First-principles data

compound  case  method  remark  E<sub>c</sub>,int from the path's maximum slope, forward direction [MV/cm]  intrinsic coercive field for backward switching, from the steepest slope of the energy path [MV/cm]
wurtzite ZnO with uncompensated vacancies on 6.25% of the O sites  stress-free, Zn48O45 cell, uniform polarization reversal through the layered hexagonal structure  PBEsol  the same calculation in r2SCAN+rVV10 missed its lab check; real films switch at far lower fields  20.3  20.3
Ce-doped polar orthorhombic Hf<sub>0.5</sub>Zr<sub>0.5</sub>O<sub>2</sub> (Pca2₁) with Ce on 6.25% of cation sites  Hf<sub>15</sub>Zr<sub>15</sub>Ce<sub>2</sub>O<sub>64</sub> SQS (one configuration), (001) film strained biaxially by -3%, collective polarization reversal with role reversal of polar and spacer layers  r²SCAN+rVV10  this method missed its lab check; real films switch at far lower fields  13.6  13.5
polar Pca2₁ phase of HfO<sub>2</sub> with 3.12 cat.% Gd and 3.12 cat.% Nb  cell relaxed to zero stress, single Hf<sub>30</sub>GdNbO<sub>64</sub> SQS, all units switched together through Pbcm, oxygen penetrating the cation planes  LDA  the same calculation in r2SCAN+rVV10 missed its lab check; real films switch at far lower fields  19.7  19.9
wurtzite Al<sub>0.67</sub>Sc<sub>0.33</sub>N alloyed with Mg and Ti at 2.08% and 2.08% of the cation sites, respectively  zero stress, single Al<sub>30</sub>Sc<sub>16</sub>TiMgN<sub>48</sub> SQS, homogeneous polarization switching via the nonpolar h-BN-like phase  LDA  the same calculation in r2SCAN+rVV10 missed its lab check; real films switch at far lower fields  6.7  5.9
wurtzite Al<sub>0.67</sub>Sc<sub>0.33</sub>N alloyed with Gd at 4.17% of the cation sites  zero stress, single Al<sub>30</sub>Sc<sub>16</sub>Gd<sub>2</sub>N<sub>48</sub> SQS, homogeneous polarization switching via the nonpolar h-BN-like phase  r²SCAN+rVV10  this method missed its lab check; real films switch at far lower fields  13.0  13.8
charge-compensated Y/Ce co-doped polar orthorhombic ZrO<sub>2</sub> (Pca2_1) with Y on 6.25% and Ce on 3.12% of cation sites and vacancies on 1.56% of O sites  σ = 0, one Zr<sub>29</sub>Y<sub>2</sub>CeO<sub>63</sub> SQS supercell, coherent polarization reversal with polar/spacer layer exchange  r²SCAN+rVV10  this method missed its lab check; real films switch at far lower fields  7.1  4.6
charge-compensated Gd/Ce co-doped polar orthorhombic HfO<sub>2</sub> (Pca2_1) with Gd on 6.25% and Ce on 3.12% of cation sites and vacancies on 1.56% of O sites  σ = 0, one Hf<sub>29</sub>Gd<sub>2</sub>CeO<sub>63</sub> SQS supercell, coherent polarization reversal with polar/spacer layer exchange  PBEsol  the same calculation in r2SCAN+rVV10 missed its lab check; another path to the same state is lower; real films switch at far lower fields  15.4  11.2
Sc-doped polar orthorhombic Hf<sub>0.5</sub>Zr<sub>0.5</sub>O<sub>2</sub> (Pca2₁) with Sc on 6.25% of cation sites and charge-compensating vacancies on 1.56% of O sites  (001) film, -2% biaxial strain, Hf<sub>15</sub>Zr<sub>15</sub>Sc<sub>2</sub>O<sub>63</sub> SQS cell, homogeneous polarization switching via the tetragonal phase  PBEsol  the same calculation in r2SCAN+rVV10 missed its lab check; real films switch at far lower fields  11.0  10.6
Sr-doped polar orthorhombic HfO<sub>2</sub> (Pca2₁) with Sr on 6.25% of cation sites and charge-compensating vacancies on 3.12% of O sites  cell relaxed to zero stress, single Hf<sub>30</sub>Sr<sub>2</sub>O<sub>62</sub> SQS, all units switched together through Pbcm, oxygen penetrating the cation planes  LDA  the same calculation in r2SCAN+rVV10 missed its lab check; real films switch at far lower fields  19.2  19.2
Ti-doped polar orthorhombic HfO<sub>2</sub> (Pca2₁) with Ti on 6.25% of cation sites  (111) film, +1% biaxial strain, Hf<sub>30</sub>Ti<sub>2</sub>O<sub>64</sub> SQS cell, homogeneous polarization switching via the tetragonal phase  r²SCAN  the same calculation in r2SCAN+rVV10 missed its lab check; the tetragonal structure is distorted; real films switch at far lower fields  12.8  20.3
polar Pca2₁ phase of HfO<sub>2</sub> with 6.25 cat.% Gd and 6.25 cat.% Nb  0 GPa, one Hf<sub>28</sub>Gd<sub>2</sub>Nb<sub>2</sub>O<sub>64</sub> quasirandom supercell, spatially uniform +P to −P switching, tetragonal pathway  LDA  the same calculation in r2SCAN+rVV10 missed its lab check; probably an upper bound; real films switch at far lower fields  14.4  15.6
polar orthorhombic (Pca21) ZrO2 with Sr on 6.25% of the cation sites and compensating vacancies on 3.12% of the O sites, with the dopants filling adjacent cation planes in turn, normal to the polar phase's c axis  stress-free, Zr30Sr2O62 cell, uniform polarization reversal with oxygen crossing the cation planes, through Pbcm  PBEsol  the same calculation in r2SCAN+rVV10 missed its lab check; real films switch at far lower fields  16.1  16.2
Ce-doped polar orthorhombic HfO<sub>2</sub> (Pca2₁) with Ce on 3.12% of cation sites  cell relaxed to zero stress, single Hf<sub>31</sub>CeO<sub>64</sub> SQS, all units switched together through Pbcm, oxygen penetrating the cation planes  LDA  the same calculation in r2SCAN+rVV10 missed its lab check; real films switch at far lower fields  17.8  17.8
Dy-doped polar orthorhombic HfO<sub>2</sub> (Pca2₁) with Dy on 12.5% of cation sites and charge-compensating vacancies on 3.12% of O sites  cell relaxed to zero stress, single Hf<sub>28</sub>Dy<sub>4</sub>O<sub>62</sub> SQS, all units switched together through Pbcm, oxygen penetrating the cation planes  LDA  the same calculation in r2SCAN+rVV10 missed its lab check; real films switch at far lower fields  23.5  29.7
Ge-doped polar orthorhombic ZrO<sub>2</sub> (Pca2₁) with Ge on 3.12% of cation sites  0 GPa, one Zr<sub>31</sub>GeO<sub>64</sub> quasirandom supercell, spatially uniform +P to −P switching, tetragonal pathway  PBEsol  the same calculation in r2SCAN+rVV10 missed its lab check; real films switch at far lower fields  8.1  8.1
noncentrosymmetric orthorhombic Pca2₁ polymorph of HfO<sub>2</sub>  (001) film, -2% biaxial strain, homogeneous switching with exchange of the polar and spacer layers  r²SCAN  the same calculation in r2SCAN+rVV10 missed its lab check; real films switch at far lower fields  21.1  21.2
Pca2₁ ZrO<sub>2</sub> with Ge on 12.5% of cation sites, the dopants filling neighbouring cation planes one after another along a  mechanically free, Zr<sub>28</sub>Ge<sub>4</sub>O<sub>64</sub> cell, homogeneous polarization reversal along the pathway through the tetragonal polymorph  PBEsol  the same calculation in r2SCAN+rVV10 missed its lab check; real films switch at far lower fields  18.5  15.0
Ca-doped polar orthorhombic ZrO<sub>2</sub> (Pca2₁) with Ca on 3.12% of cation sites and charge-compensating vacancies on 1.56% of O sites  (111) epitaxial film, biaxial strain of -3%, alloy modelled by one Zr<sub>31</sub>CaO<sub>63</sub> SQS, spatially uniform switching by oxygen transit through the metal planes, via Pbcm  PBEsol  the same calculation in r2SCAN+rVV10 missed its lab check; real films switch at far lower fields  13.0  15.9
polar Pca2₁ phase of Hf<sub>0.5</sub>Zr<sub>0.5</sub>O<sub>2</sub> with 3.12 cat.% In and 3.12 cat.% Ta  cell relaxed to zero stress, single Hf<sub>15</sub>Zr<sub>15</sub>InTaO<sub>64</sub> SQS, all units switched together through Pbcm, oxygen penetrating the cation planes  r²SCAN  the same calculation in r2SCAN+rVV10 missed its lab check; real films switch at far lower fields  16.6  16.7
wurtzite GaN alloyed with B at 6.25% of the cation sites  zero stress, single Ga<sub>45</sub>B<sub>3</sub>N<sub>48</sub> SQS, homogeneous polarization switching via the nonpolar h-BN-like phase  r²SCAN  the same calculation in r2SCAN+rVV10 missed its lab check; real films switch at far lower fields  38.2  38.2
polar orthorhombic (Pca21) Hf0.5Zr0.5O2 with Y on 6.25% of the cation sites and F on 3.12% of the anion sites  stress-free, one quasi-random Hf15Zr15Y2O62F2 cell, uniform polarization reversal with the polar and spacer layers swapping roles  r²SCAN+rVV10  this method missed its lab check; real films switch at far lower fields  12.9  9.1
wurtzite GaN alloyed with Zn and Ti at 8.33% and 8.33% of the cation sites, respectively  zero stress, single Ga<sub>40</sub>Zn<sub>4</sub>Ti<sub>4</sub>N<sub>48</sub> SQS, homogeneous polarization switching via the nonpolar h-BN-like phase  r²SCAN  the same calculation in r2SCAN+rVV10 missed its lab check; real films switch at far lower fields  32.8  31.8
charge-compensated La/Ge co-doped polar orthorhombic ZrO<sub>2</sub> (Pca2_1) with La on 6.25% and Ge on 3.12% of cation sites and vacancies on 1.56% of O sites  0 GPa, one Zr<sub>29</sub>La<sub>2</sub>GeO<sub>63</sub> quasirandom supercell, spatially uniform +P to −P switching, tetragonal pathway  r²SCAN  the same calculation in r2SCAN+rVV10 missed its lab check; probably an upper bound; real films switch at far lower fields  6.9  4.5
Y-doped polar orthorhombic Hf<sub>0.5</sub>Zr<sub>0.5</sub>O<sub>2</sub> (Pca2₁) with Y on 6.25% of cation sites and charge-compensating vacancies on 1.56% of O sites  (111) film, -1% biaxial strain, Hf<sub>15</sub>Zr<sub>15</sub>Y<sub>2</sub>O<sub>63</sub> SQS cell, homogeneous polarization switching via the tetragonal phase  PBEsol  the same calculation in r2SCAN+rVV10 missed its lab check; probably an upper bound; real films switch at far lower fields  9.6  8.7
Te-doped polar orthorhombic HfO<sub>2</sub> (Pca2₁) with Te on 12.5% of cation sites  cell relaxed to zero stress, single Hf<sub>28</sub>Te<sub>4</sub>O<sub>64</sub> SQS, all units switched together through Pbcm, oxygen penetrating the cation planes  PBEsol  the same calculation in r2SCAN+rVV10 missed its lab check; real films switch at far lower fields  19.5  19.9
polar orthorhombic (Pca21) ZrO2  (111) film at -3% biaxial strain, uniform polarization reversal with the polar and spacer layers swapping roles  r²SCAN  the same calculation in r2SCAN+rVV10 missed its lab check; real films switch at far lower fields  9.6  9.7
polar orthorhombic (Pca21) Hf0.5Zr0.5O2 with Ca on 3.12% of the cation sites and compensating vacancies on 1.56% of the O sites  stress-free, one quasi-random Zr16Hf15CaO63 cell, uniform polarization reversal through the tetragonal structure  PBEsol  the same calculation in r2SCAN+rVV10 missed its lab check; real films switch at far lower fields  9.9  8.8
polar orthorhombic Pca21 phase of HfO<sub>2</sub> in which aluminum replaces 12.5% of the cations, filling consecutive cation planes normal to c one at a time, and 3.12% of the oxygen atoms are removed for charge balance  mechanically free Hf<sub>28</sub>Al<sub>4</sub>O<sub>62</sub> cell, single-domain switching, spacer layers turning polar and polar layers nonpolar  r²SCAN  the same calculation in r2SCAN+rVV10 missed its lab check; real films switch at far lower fields  7.7  5.1
Sn-doped polar orthorhombic HfO<sub>2</sub> (Pca2₁) with Sn on 25% of cation sites  σ = 0, one Hf<sub>24</sub>Sn<sub>8</sub>O<sub>64</sub> SQS supercell, coherent polarization reversal with polar/spacer layer exchange  PBEsol  the same calculation in r2SCAN+rVV10 missed its lab check; real films switch at far lower fields  12.8  13.9
polar o-phase Hf<sub>0.5</sub>Zr<sub>0.5</sub>O<sub>2</sub> (Pca2_1) doped with Y on 6.25% of cation sites, with 1.56% of the O sites vacant for charge compensation and a further 1.56% vacant uncompensated  cell relaxed to zero stress, single Hf<sub>15</sub>Zr<sub>15</sub>Y<sub>2</sub>O<sub>62</sub> SQS, all units switched together through Pbcm, oxygen penetrating the cation planes  LDA  the same calculation in r2SCAN+rVV10 missed its lab check; real films switch at far lower fields  17.3  16.6
Ca-doped polar orthorhombic Hf<sub>0.5</sub>Zr<sub>0.5</sub>O<sub>2</sub> (Pca2₁) with Ca on 3.12% of cation sites and charge-compensating vacancies on 1.56% of O sites  (001) epitaxial film, biaxial strain of +2%, alloy modelled by one Zr<sub>16</sub>Hf<sub>15</sub>CaO<sub>63</sub> SQS, spatially uniform switching by oxygen transit through the metal planes, via Pbcm  PBEsol  the same calculation in r2SCAN+rVV10 missed its lab check; real films switch at far lower fields  16.4  16.4
Fe-doped polar orthorhombic Hf<sub>0.5</sub>Zr<sub>0.5</sub>O<sub>2</sub> (Pca2₁) with Fe on 18.8% of cation sites and charge-compensating vacancies on 4.69% of O sites  0 GPa, one Hf<sub>13</sub>Zr<sub>13</sub>Fe<sub>6</sub>O<sub>61</sub> quasirandom supercell, spatially uniform +P to −P switching, tetragonal pathway  r²SCAN  the same calculation in r2SCAN+rVV10 missed its lab check; an electronic state is unsure; the tetragonal structure is no minimum here, so the path may pass by others; real films switch at far lower fields  11.9  8.7